We ran r²SCAN on substitutional Co on Si sites at the MoSi2(110)/TiN(111) interface (tetragonal MoSi2, Ti-terminated TiN) (lowest-energy site, one solute atom per 0.71 nm², 4:9 surface unit cell match, twist angle 0.1°, TiN strain 0.9% and 0.6%) (remark: an idealized interface, with no sites tried inside the TiN) and found that its r_min(Co–Si) measured from the solute is 2.48 Å, its r_min(Co–Ti) measured from the solute is 2.56 Å, its r_min(Co–Mo) measured from the solute is 2.67 Å, its r_min(Co–N) measured from the solute is 3.34 Å, its Bader charge on the Co solute atom is -0.38 e and its Hirshfeld-partitioned magnetic moment of solute Co is 1.73 Bohr magnetons.